DFT results

Crystal, Symmetry, Method, Result
ScHf5, "P-62m, No. 189", DFT (r2SCAN), shear modulus μ 61.2 GPa; Young's modulus E 153 GPa; Poisson's ratio (μ) 0.25; volumetric mass density 11.5 g/cc; bulk modulus B 100 GPa; universal anisotropy index A^U 0.00
MnNi6As, P4/mmm, DFT (r2SCAN), average Bader charge of Mn 0.69 e; average Bader charge of Ni -0.08 e; average Bader charge of As -0.20 e